Computed values

ωB97M-V/C-PCM//B3LYP-D4 gives the aqueous cleavage of the Si-Ge bond of SiF3-Ge(GeH3)3 (a cluster model of SiGe) by HF (3 further explicit waters, etchant at 1 mol/L, associative path) (remark: this method missed its lab check; B3LYP-D4 and ωB97M-V disagree, so the saddle may be misplaced; a lower path may exist; ωB97M-V's barriers for Ge and SiGe are far above those from measured etch rates) a free energy of activation ΔG_act (25 °C, max. rise from reactants or any prior minimum) of 81.1 kJ/mol and a log10(k_Eyring/s⁻¹) per bond at 25 °C with 1 mol/L etchant of -1.4. HSE06+D3(BJ) predicts that an O vacancy with added H near the interface of amorphous SiO2 on monolayer MoS2 (a-SiO2 side of interface 1, d = 1.8 Å) (remark: one site in one model; includes a wider rearrangement of the stack; this method missed its lab check) has a +1/0 transition energy above the valence-band top of single-layer MoS2 of 1.65 eV. transition-state theory on r2SCAN+rVV10 gives the reaction O-WF3(OH)2* + H2O → O-WF2(OH)3* + HF (co-reactant's ligand exchange; following O-H* + WF6 → O-WF5* + HF and then O-WF5* + H2O → O-WF4(OH)* + HF and then O-WF4(OH)* + H2O → O-WF3(OH)2* + HF; the grafted W is bonded to one O of the surface) on (101)-oriented alpha-cristobalite SiO2 with a silanol number of 4.9 OH/nm2 (all single silanols) (1.63 nm² supercell) (remark: this method missed its lab check on barriers; a higher saddle may lie on the way; the products lie above the transition state) a log10 of the reaction rate per free site (s⁻¹) from the gas phase at 1 Torr and 100 °C of -1.9, a log10 of the reaction rate per free site (s⁻¹) from the gas phase at 1 Torr and 200 °C of -1.2, a log10 of the reaction rate per free site (s⁻¹) from the gas phase at 1 Torr and 300 °C of -0.8, a log10 of the reaction rate per free site (s⁻¹) from the gas phase at 1 Torr and 400 °C of -0.4, a log_10 k(100 °C) for barrier crossing by the adsorbed reactant (k in s⁻¹) of -1.6 and a log_10 k(200 °C) for barrier crossing by the adsorbed reactant (k in s⁻¹) of 1.3. r2SCAN-D4/SMD//B3LYP-D4 gives the wet-etch step in which H3PO4 in water breaks the Si-O bond of the SiO2 cluster model Si(OSiH3)(OH)2-OSiH3 (no explicit water beyond the model, etchant concentration 1 mol·L⁻¹, associative mechanism) (remark: this method missed its lab check; in ωB97M-V/SMD it lies below a neighboring minimum, so is no barrier from that side) a ΔG_TS2 relative to the free reactants (Si-O breaking, T = 25 °C) of 61.3 kJ/mol.